Calculated properties

* Mn substituting for Al at the Σ5 (210)[001] symmetric tilt grain boundary in CsCl-type NiAl, one solute atom per 0.73 nm²: RPBE (remark: not checked against measurements) segregation energy from a substitutional site in bulk NiAl (negative if bound) (most stable site) -0.30 eV